At the DFT-r2SCAN level, hexagonal Al₃NiTa₂ (space group P6₃/mmc) shows a formation energy of -0.5 eV per atom.
According to DFT (LDA), triclinic CdCu₂S₂SeSnTe (space group P1) (remark: doubtful: it includes the strain energy of another functional's geometry) has a formation energy of -0.4 eV per atom.
According to BEEF-vdW, trigonal As₂Cu₂PbSr (space group P3̄m1) has a formation energy of -0.4 eV per atom.
At the mBEEF level, tetragonal Cr₅Mo₃ (space group P4/mmm) shows a formation energy of 0.2 eV per atom.
At the DFT-r2SCAN level, tetragonal CsHgNaSe₂ (space group I4̄m2) shows a formation energy of -1.0 eV per atom.
At the BEEF-vdW level, orthorhombic Ag₂SnZn (space group Cmmm) shows a formation energy of 0.1 eV per atom.
According to vdW-DF-C09, cubic MgNi₄Ti (space group F4̄3m) has a formation energy of -0.3 eV per atom.
At the DFT (LDA) level, orthorhombic Br₄Cu₂KTl (space group I222) shows a formation energy of -1.0 eV per atom.
At the LAK level, tetragonal As₂Ba₂OPb₂ (space group I4/mmm) (remark: doubtful: it includes the strain energy of another functional's geometry) shows a formation energy of -1.0 eV per atom.
According to rVV10, rhombohedral ordered SrGa₀.₅Al₀.₅ (space group R3m) has a formation energy of -0.3 eV per atom.
At the DFT-PBEsol level, Ca3Pd6SnPb2 (space group Immm) shows a formation energy of -0.6 eV per atom.
At the DFT-r2SCAN level, monoclinic In₂SSe₂ (space group Cm) shows a formation energy of -0.7 eV per atom.
At the DFT (LDA) level, orthorhombic Al₂O₈PTa (space group Cmmm) (remark: doubtful: it includes the strain energy of another functional's geometry) shows a formation energy of -3.0 eV per atom.
At the DFT-PBEsol level, hexagonal KLaS₂ (space group P6₃/mmc) shows a formation energy of -1.9 eV per atom.
According to DFT-r2SCAN, Rb4ZnP2 (space group R-3m) has a formation energy of -0.5 eV per atom.
At the DFT-PBEsol level, trigonal Al₃NP₂ (space group P3m1) shows a formation energy of -0.6 eV per atom.
At the BLYP+D3(BJ) level, tetragonal ordered HgS₀.₈Te₀.₂ (space group I4̄) (remark: doubtful: it includes the strain energy of another functional's geometry) shows a formation energy of -0.4 eV per atom.
At the DFT-PBEsol level, orthorhombic InOTi₃ (space group Cmmm) shows a formation energy of -1.2 eV per atom.
At the DFT-HSE06 level, tetragonal CuHf₃Zn₂ (space group P4/mmm) shows a formation energy of -0.1 eV per atom.
According to DFT-r2SCAN, orthorhombic La₂PdSi (space group Amm2) has a formation energy of -0.8 eV per atom.
According to DFT (LDA), rhombohedral CInOSc (space group R3̄m) has a formation energy of -1.2 eV per atom.
At the DFT-r2SCAN level, tetragonal C₄CaFe₄La₃ (space group I4mm) shows a formation energy of -0.1 eV per atom.
According to DFT-r2SCAN, CrAu2Pd (space group P4/mmm) has a formation energy of -0.2 eV per atom.
According to DFT-HSE06, hexagonal K₃P (space group P6₃/mmc) has a formation energy of -0.2 eV per atom.